Simulation summary

Task: estimate the PBEsol result for monoclinic strontium orthovanadate in C2 (biaxial ε<sub>∥</sub> = -1.6%, (001) plane).
Answer: energy relative to the unstrained structure 3.366 meV/atom and half-trace of the in-plane stress tensor (compression negative) -2.246 GPa

Task: estimate the HSE06+D3 result for C4H8N2O2Se in P-1 (-1% biaxial strain in the (010) plane) (remark: doubtful: the result may have an error that comes from the set-up or the analysis).
Answer: energy relative to the unstrained structure 0.234 meV/atom

Task: estimate the SCAN+rVV10 result for Na2AgTl3S6 in C2/m (+0.75% biaxial strain in the (001) plane).
Answer: energy relative to the unstrained structure 0.715 meV/atom and half-trace of the in-plane stress tensor (compression negative) 0.780 GPa

Q: What does MACE-MPA-0+D3(BJ) (machine-learned potential) give for Cu2SiSe3 in Cc (+1.5% biaxial strain in the (010) plane)?
A: The energy relative to the unstrained structure is 3.066 meV/atom and the half-trace of the in-plane stress tensor (compression negative) is 1.606 GPa.

Task: estimate the PBEsol result for Te in P3121 (+2.4% uniaxial strain along [0001], other dimensions held) (remark: doubtful: it relaxed to a cell whose proportions differ from the given one's by over 8%).
Answer: energy relative to the unstrained structure 5.003 meV/atom and axial stress under uniaxial loading (tensile positive) 2.080 GPa

Q: What does PET-MAD-S 1.6 (machine-learned potential) give for Pb2SiGe2 in Cm (-1% uniaxial strain along [100])?
A: The energy relative to the unstrained structure is 0.651 meV/atom and the axial stress under uniaxial loading (tensile positive) is -0.711 GPa.

Task: estimate the MS2 result for tetragonal gallium aluminum arsenide Ga<sub>2</sub>AlAs<sub>3</sub> in I-4m2 (biaxial ε<sub>∥</sub> = +2.4%, (001) plane).
Answer: energy relative to the unstrained structure 8.551 meV/atom and half-trace of the in-plane stress tensor (compression negative) 2.585 GPa

Task: estimate the PBEsol result for tetragonal ordered LaIr<sub>2</sub>Ge<sub>0.5</sub>Si<sub>1.5</sub> in P-4m2 (under biaxial strain of -3.6% in the (001) plane, other dimensions fixed).
Answer: energy relative to the unstrained structure 63.39 meV/atom and half-trace of the in-plane stress tensor (compression negative) -17.20 GPa

Task: estimate the optPBE-vdW result for rhombohedral ordered Hg<sub>0.6</sub>Zn<sub>0.4</sub>S in R3m (biaxial ε<sub>∥</sub> = +1%, (11-20) plane).
Answer: energy relative to the unstrained structure 1.223 meV/atom and half-trace of the in-plane stress tensor (compression negative) 0.887 GPa

Task: estimate the PET-MAD-S 1.6 (machine-learned potential) result for orthorhombic InScSi<sub>2</sub>O<sub>7</sub> in Imma (under biaxial strain of -3% in the (001) plane, other dimensions fixed).
Answer: energy relative to the unstrained structure 35.41 meV/atom and half-trace of the in-plane stress tensor (compression negative) -21.67 GPa

Q: What does PET-OMat-S (machine-learned potential) give for Zr2CoGe in P21/m (+1% biaxial strain in the (010) plane)?
A: The energy relative to the unstrained structure is 1.545 meV/atom and the half-trace of the in-plane stress tensor (compression negative) is 1.324 GPa.

Task: estimate the PET-OMat-S (machine-learned potential) result for tetragonal potassium indium bromide K<sub>3</sub>In<sub>2</sub>Br<sub>5</sub> in I4/mmm (biaxial ε<sub>∥</sub> = -2.4%, (100) plane).
Answer: energy relative to the unstrained structure 3.720 meV/atom and half-trace of the in-plane stress tensor (compression negative) -0.681 GPa